According to GGA-PBE, ordered Sc0.25Ga0.25Al0.5N [Pm] (shear strain of +3.6% between the [001] and [010] directions) (remark: doubtful) has an orientationally averaged effective hole mass (harmonic average) of 2.012 m₀.
According to GGA-PBEsol, KO3Br [R3m] has an orientationally averaged effective hole mass (harmonic average) of 1.888 m₀.
At the LDA (VWN) level, PbZn5S6 [P3m1] shows an orientationally averaged effective hole mass (harmonic average) of 0.525 m₀.
At the GLLB-SC level, a 2D slab of GeP (+2.4% in-plane biaxial strain) (remark: doubtful) shows an orientationally averaged effective hole mass (harmonic average) of 0.789 m₀.
According to GGA-PBE, ordered MgS0.25Se0.25Te0.5 [Pm] (pressurized to 0.5 GPa) (remark: doubtful) has an orientationally averaged effective hole mass (harmonic average) of 0.485 m₀.
At the GGA-PBE level, Ge3Si11 [Imm2] (+3% [100] uniaxial strain) (remark: doubtful: the gap is so narrow that the bands may be inverted) shows an orientationally averaged effective hole mass (harmonic average) of 0.201 m₀.
At the GGA-PBEsol level, Mg5ZnO6 [C2/m] shows an orientationally averaged effective hole mass (harmonic average) of 1.676 m₀.
According to r²SCAN, Ba5P4 [Pnma] has an orientationally averaged effective hole mass (harmonic average) of 0.763 m₀.